Computed values

crystal & case & functional & remark & quadrupole coupling C_Q of ¹⁷O [MHz] & field-gradient asymmetry η \\
\hline
amorphous InGaZnO4 & O atom (neighbours Ga at 1.84 Å (which has 4 O), Zn at 1.89 Å (4 O), Zn at 1.89 Å (4 O); 2.3 Å from the defect) at an O vacancy holding one H (charge -1; as H on metal; the missing O was bonded to 1 In, 1 Ga and 2 Zn; nearest metals Ga at 1.7 Å, Zn at 2.0 Å, Zn at 2.4 Å, In at 3.1 Å and Ga at 3.2 Å) & DFT (r2SCAN) & such values missed their lab check; a learned potential made the glass; it may ionize in a larger cell; metals trap two of the electrons, and in HSE06 such forms are almost never as stable as charge +1; the sign means little, as η is near 1 & -3.72 & 1 \\